First-principles data

compound & system & theory & remark & In 1s binding energy shift without final-state effects, relative to the In average in the defect-free film [eV] & initial-state indium 1s core-electron binding energy minus that of the same atom without the defect [eV] \\
\hline
amorphous In-Ga-Zn oxide (In:Ga:Zn = 3:2:1) & In atom (bonded to 6 O; 2.92 Å from the defect) at interstitial H (charge -1; as H on metal; nearest metals Ga at 1.7 Å, In at 2.1 Å, In at 2.1 Å, In at 2.9 Å and Ga at 3.2 Å) & r²SCAN & not checked against measurements; a learned potential made the glass; usually not the lowest form at this charge; without the cell's charged background, about 0.2 eV higher per unit of positive charge; with the core hole its sign may differ & 0.24 & 0.06 \\
amorphous InZnO_x (In/Zn = 2/1) & In atom (with a share of the trapped electrons; neighbours O at 2.21, 2.22, 2.25 and 2.36 Å; nearest metal Zn at 2.72 Å; 1.84 Å from the defect) at an O vacancy with one H 3.8 Å away (charge -1; as H on metal; the missing O was bonded to 3 In and 1 Zn; the metals nearest to the vacant site are Zn at 1.8 Å, In at 1.8 Å, In at 2.2 Å, Zn at 2.9 Å and In at 3.2 Å) & r²SCAN & not checked against measurements; a learned potential made the glass; it may ionize in a larger cell; metals trap two of the electrons, and in HSE06 such forms are almost never as stable as charge +1; without the cell's charged background, about 0.2 eV higher per unit of positive charge; with the core hole its sign may differ & 0.42 & 0.13 \\
amorphous oxide with a metal composition of In:Ga:Zn = 1:1:2 & In atom (with a share of the trapped electrons; neighbours O at 2.12, 2.18 and 2.50 Å; nearest metal Zn at 2.68 Å; 3.03 Å from the defect) at an O vacancy holding one H (charge -1; as H on metal; the missing O was bonded to 2 In and 2 Zn; nearest metals Zn at 1.9 Å, In at 2.1 Å, Zn at 2.7 Å, In at 3.0 Å and Ga at 3.2 Å) & r²SCAN & not checked against measurements; a learned potential made the glass; metals trap two of the electrons, and in HSE06 such forms are almost never as stable as charge +1; without the cell's charged background, about 0.2 eV higher per unit of positive charge; with the core hole its sign may differ & 0.64 & 0.54 \\
amorphous In2O3 & In atom (bonded to 5 O; to 6 O without the defect; 2.52 Å from the defect) at an O vacancy (charge +2; the missing O was bonded to 3 In; nearest metals In at 2.1 Å, In at 2.2 Å, In at 2.5 Å, In at 3.4 Å and In at 3.8 Å) & r²SCAN & not checked against measurements; a learned potential made the glass; without the cell's charged background, about 0.2 eV higher per unit of positive charge; with the core hole its sign may differ & 0.28 & 0.68 \\
amorphous InGaZnO$_4$ quenched at 3 K/ps & In atom (bonded to 4 O and 1 H; to 5 O without the defect; 2.02 Å from the defect) at an O vacancy holding two H (charge +2; as one H on metal and a hydroxyl; the missing O was bonded to 2 In and 2 Zn; nearest metals In at 2.1 Å, In at 2.1 Å, Zn at 2.2 Å, Zn at 2.5 Å and Ga at 3.4 Å) & r²SCAN & not checked against measurements; a learned potential made the glass; without the cell's charged background, about 0.2 eV higher per unit of positive charge; with the core hole its sign may differ & 0.63 & 0.66 \\
amorphous In-Ga-Zn oxide (In:Ga:Zn = 2:1:1) & In atom (bonded to 5 O; 3.52 Å from the defect) at an O vacancy holding one H (charge -1; as H on metal; the missing O was bonded to 3 In and 1 Zn; nearest metals Zn at 1.7 Å, In at 1.9 Å, In at 2.0 Å, In at 2.4 Å and Ga at 3.7 Å) & r²SCAN & not checked against measurements; a learned potential made the glass; it may ionize in a larger cell; metals trap two of the electrons, and in HSE06 such forms are almost never as stable as charge +1; without the cell's charged background, about 0.2 eV higher per unit of positive charge; with the core hole its sign may differ & 0.43 & -0.12 \\
amorphous In-Zn oxide (In:Zn = 1:3) & In atom (bonded to 5 O and 1 H; to 6 O without the defect; 2.07 Å from the defect) at an O vacancy holding one H (charge -1; as H on metal; the missing O was bonded to 2 In and 2 Zn; nearest metals Zn at 1.9 Å, In at 1.9 Å, Zn at 2.1 Å, In at 2.4 Å and Zn at 2.7 Å) & r²SCAN & not checked against measurements; a learned potential made the glass; it may ionize in a larger cell; metals trap two of the electrons, and in HSE06 such forms are almost never as stable as charge +1; without the cell's charged background, about 0.2 eV higher per unit of positive charge; with the core hole its sign may differ & 0.10 & 0.23 \\
amorphous oxide with a metal composition of In:Ga:Zn = 3:1:1 & In atom (bonded to 6 O; 2.57 Å from the defect) at interstitial H (charge +1; as a hydroxyl; nearest metals In at 2.6 Å, In at 2.6 Å, In at 2.6 Å, Ga at 2.7 Å and In at 2.8 Å) & r²SCAN & not checked against measurements; a learned potential made the glass; includes a lasting rearrangement of the glass; without the cell's charged background, about 0.2 eV higher per unit of positive charge; with the core hole its sign may differ & -0.12 & 0.11 \\
amorphous oxide with a metal composition of In:Ga:Zn = 3:1:2 & In atom (bonded to 6 O; 3.72 Å from the defect) at interstitial H (charge -1; as a hydroxyl; nearest metals Zn at 2.6 Å, In at 2.8 Å, Ga at 2.8 Å, In at 2.8 Å and Zn at 2.9 Å) & r²SCAN & not checked against measurements; a learned potential made the glass; it may ionize in a larger cell; metals trap two of the electrons, and in HSE06 such forms are almost never as stable as charge +1; without the cell's charged background, about 0.2 eV higher per unit of positive charge; with the core hole its sign may differ & -0.46 & 0.03 \\
amorphous InGaO_x (In/Ga = 3/1) & In atom (bonded to 6 O; 3.59 Å from the defect) at an O vacancy (charge +2; the missing O was bonded to 2 In and 2 Ga; nearest metals Ga at 2.0 Å, Ga at 2.1 Å, In at 2.6 Å, In at 2.7 Å and In at 3.6 Å) & r²SCAN & not checked against measurements; a learned potential made the glass; without the cell's charged background, about 0.2 eV higher per unit of positive charge; with the core hole its sign may differ & -0.54 & 0.16 \\
amorphous In-Ga-Zn oxide (In:Ga:Zn = 1:2:1) & In atom (bonded to 6 O; 3.89 Å from the defect) at an O vacancy holding two H (charge 0; as two H on metals; the missing O was bonded to 2 Ga and 1 Zn; nearest metals Zn at 1.7 Å, Ga at 1.9 Å, Ga at 2.1 Å, Ga at 3.1 Å and Zn at 3.3 Å) & r²SCAN & not checked against measurements; a learned potential made the glass; with the core hole its sign may differ & -0.16 & -0.12 \\
amorphous InGaO_x (In/Ga = 1/2) & In atom (bonded to 5 O; 2.87 Å from the defect) at interstitial H (charge +1; as a hydroxyl; nearest metals Ga at 2.5 Å, In at 2.6 Å, Ga at 2.6 Å, In at 2.7 Å and In at 2.9 Å) & r²SCAN & not checked against measurements; a learned potential made the glass; without the cell's charged background, about 0.2 eV higher per unit of positive charge; with the core hole its sign may differ & 0.33 & 0.01 \\
amorphous In-Zn oxide (In:Zn = 5:1) & In atom (bonded to 6 O; 3.35 Å from the defect) at an O vacancy holding two H (charge 0; as two H on metals; the missing O was bonded to 3 In; nearest metals In at 2.0 Å, In at 2.3 Å, In at 2.5 Å, Zn at 2.9 Å and In at 3.4 Å) & r²SCAN & not checked against measurements; a learned potential made the glass; with the core hole its sign may differ & -0.50 & -0.17 \\
amorphous oxide with a metal composition of In:Ga:Zn = 1:3:6 & In atom (bonded to 5 O; 3.96 Å from the defect) at an O vacancy with one H 2.9 Å away (charge -1; as H on metal; the missing O was bonded to 1 Ga and 2 Zn; the metals nearest to the vacant site are Ga at 1.5 Å, Zn at 1.7 Å, Zn at 1.8 Å, Zn at 2.7 Å and Ga at 3.3 Å) & r²SCAN & not checked against measurements; a learned potential made the glass; metals trap two of the electrons, and in HSE06 such forms are almost never as stable as charge +1; without the cell's charged background, about 0.2 eV higher per unit of positive charge; with the core hole its sign may differ & -0.06 & -0.01 \\
amorphous oxide with a metal composition of In:Ga:Zn = 2:3:1 & In atom (bonded to 5 O; 1.96 Å from the defect) at an O vacancy (charge +2; the missing O was bonded to 4 In; nearest metals In at 2.0 Å, In at 2.3 Å, In at 2.3 Å, In at 2.4 Å and Ga at 3.8 Å) & r²SCAN & not checked against measurements; a learned potential made the glass; includes a lasting rearrangement of the glass; without the cell's charged background, about 0.2 eV higher per unit of positive charge; with the core hole its sign may differ & 0.22 & -0.17 \\
amorphous InGaO_x (In/Ga = 1/5) & In atom (bonded to 6 O; to 5 O without the defect; 2.98 Å from the defect) at interstitial H (charge -1; as a hydroxyl; nearest metals In at 2.5 Å, Ga at 2.6 Å, Ga at 2.6 Å, In at 3.0 Å and Ga at 3.2 Å) & r²SCAN & not checked against measurements; a learned potential made the glass; metals trap two of the electrons, and in HSE06 such forms are almost never as stable as charge +1; without the cell's charged background, about 0.2 eV higher per unit of positive charge; with the core hole its sign may differ & -0.21 & -0.12 \\